DFT results

* SrAuSn (Pnma): r2SCAN mean ε2 over 800–2500 nm (interband only, no Drude term) 22